Computed values

Hg2SbF6 (I4/mmm) was studied in r2SCAN+rVV10, where its spin polarisation of the current, negative for the minority spin equals -100 %, its root-mean-square Fermi velocity equals 2.59 10⁵ m/s, its lowest plasma frequency of any direction equals 0.48 eV, its resistivity times mean free path equals 70.2 10⁻¹⁶ Ω m², its resistivity times mean free path, along the best axis equals 48.8 10⁻¹⁶ Ω m² and its resistivity times mean free path, along the worst axis equals 575.2 10⁻¹⁶ Ω m².
the trirutile Ta2VO6(100) surface was studied in r2SCAN+U, where its surface energy equals 1.38 J/m².
Within G₀W₀@r2SCAN, before the exciton, GeNbCl8 (Cmmm) is found to have a theoretical band gap by G0W0, before the exciton of 2.87 eV.
Pb4Ti3VO12 (I4mm) was studied in DFT-r2SCAN, where its formation energy equals -2.44 eV per atom.
delafossite CuBO2 was studied in r2SCANh, where its theoretical least direct gap equals 2.98 eV, its density equals 5.92 g/cm³ and its energy above competing phases equals 753 meV/atom.
Within strained cells' levels (r2SCAN, without spin-orbit coupling), Pb7Bi4Te13 (P-1) (temperature: 600, bands: hse06, carriers: electrons, doping: 19) is found to have an electrons' deformation potential of 2.6 eV.
Within DFT-r2SCAN, KSr2Ta3O9 (P-3m1) is found to have a net magnetic moment of 0.00 μB per atom.
Within DFT-r2SCAN, Sc2AsS (I4_1/amd) (spin-orbit: if heavy) is found to have a phonon-limited resistivity at 300 K along the best direction in r2SCAN, with any correction for spin-orbit coupling of 18.65 μΩ cm, a ratio of the highest to the lowest resistivity by direction in r2SCAN, with any correction for spin-orbit coupling of 1.05, a phonon-limited resistivity at 77 K by Ziman's formula of 2.07 μΩ cm, a rise of the phonon-limited resistivity with temperature at 300 K in r2SCAN, with any correction for spin-orbit coupling of 0.383 % per K, a Drude lifetime of the electrons at 300 K in r2SCAN, with any correction for spin-orbit coupling of 11.1 fs and a plasma energy in r2SCAN, with any correction for spin-orbit coupling of 4.83 eV.